DFT results

r2SCAN gives an O atom (bonded to 2 In and 1 Ga; 3.99 Å from the defect) at interstitial H (charge +1; as a hydroxyl; nearest metals Ga at 2.3 Å, Ga at 2.7 Å, In at 2.7 Å, Ga at 2.8 Å and Ga at 2.9 Å) in amorphous oxide of In and Ga in the atomic ratio 1:2 (remark: such values missed their lab check; a learned potential made the glass; includes a lasting rearrangement of the glass) a C_Q (e²qQ/h) of ¹⁷O of 4.61 MHz and a quadrupolar asymmetry of 0.13.

r2SCAN+rVV10 on r2SCAN geometries gives cleavage along a (111) plane decorated with H interstitials in Rh (elemental rhodium) [Fm-3m] (H coverage 8.0 atoms nm⁻² or 1 per 2 primitive 1×1 cells, no net cell charge, cleavage through a 2.19 Å interlayer gap) a change in relaxed ideal work of fracture per H atom (energy at the new surface minus that in the bulk, negative if embrittling) of -0.82 eV and a relative change in relaxed W_sep vs. the pure crystal of -19.9 %.